DFT results

Benzotriazole adsorbed on bare TiN(100) (1.16 nm² cell) was studied in transition-state theory on optB88-vdW//r2SCAN+rVV10 (remark: not checked against measurements), where its Arrhenius E_a for molecular desorption at 250 °C equals 1.47 eV, its decadic logarithm of the molecular desorption rate constant in s⁻¹ at 150 °C equals 0.6, its decadic logarithm of the molecular desorption rate constant in s⁻¹ at 250 °C equals 4.0, its decadic logarithm of the molecular desorption rate constant in s⁻¹ at 350 °C equals 6.2 and its decadic logarithm of the molecular desorption rate constant in s⁻¹ at 450 °C equals 7.8.